crystal	case	theory	remark	result
amorphous Ga-Zn oxide (Ga:Zn = 1:2)	Zn atom (bonded to 4 O; 3.59 Å from the defect) at an O vacancy holding one H (charge -1; as H on metal; the missing O was bonded to 3 Ga; nearest metals Ga at 1.5 Å, Ga at 1.9 Å, Ga at 2.0 Å, Zn at 2.5 Å and Zn at 3.4 Å)	DFT (r2SCAN)	such values missed their lab check; a learned potential made the glass; it may ionize in a larger cell; metals trap two of the electrons, and in HSE06 such forms are almost never as stable as charge +1; the sign means little, as η is near 1	C_Q (e²qQ/h) of ⁶⁷Zn 24.3 MHz; electric field gradient asymmetry parameter 0.91
amorphous In-Zn oxide (In:Zn = 1:5)	Zn atom (bonded to 4 O; 2.87 Å from the defect) at interstitial H (charge -1; as H on metal; nearest metals Zn at 1.6 Å, Zn at 1.7 Å, Zn at 2.9 Å, Zn at 3.2 Å and Zn at 3.2 Å)	DFT (r2SCAN)	such values missed their lab check; a learned potential made the glass; usually not the lowest form at this charge; includes a lasting rearrangement of the glass	C_Q (e²qQ/h) of ⁶⁷Zn 8.4 MHz; electric field gradient asymmetry parameter 0.57
amorphous In-Zn-O with In:Zn = 1:2	Zn atom (bonded to 4 O at 1.92 to 2.09 Å), defect-free, quenched sample 6	DFT (r2SCAN)	such values missed their lab check; a learned potential made the glass	C_Q (e²qQ/h) of ⁶⁷Zn -24.0 MHz; electric field gradient asymmetry parameter 0.79
amorphous Ga-Zn-O with Ga:Zn = 1:5	Zn atom (bonded to 4 O; 2.81 Å from the defect) at an O vacancy holding one H (charge +1; as H on metal; the missing O was bonded to 1 Ga and 3 Zn; nearest metals Zn at 1.9 Å, Ga at 2.0 Å, Zn at 2.0 Å, Zn at 2.4 Å and Zn at 3.1 Å)	LAK on r2SCAN geometries	such values missed their lab check; a learned potential made the glass	C_Q (e²qQ/h) of ⁶⁷Zn 17.2 MHz